Computed values

HSE predicts that tetragonal Mg2NbPd3 (110) [P4/mmm, no. 123] (8.2 Å thick) (remark: doubtful: it includes the strain energy of another functional's geometry) has a surface energy of 1.45 J/m².
HSE gives monoclinic In2Ga2S3Se3 (100) [C2, no. 5] (4.8 Å thick) an E_vac − E_CBM of 4.94 eV.
PET-OMAD-S+D3(BJ) (machine-learned potential) gives Cu3AgCd2Si2S4Te4 [C2] an E_form of -0.26 eV per atom.
LDA gives hexagonal V2SiN2S2 [P-6m2, no. 187] (remark: doubtful: it includes the strain energy of another functional's geometry) an E_form of -1.20 eV per atom.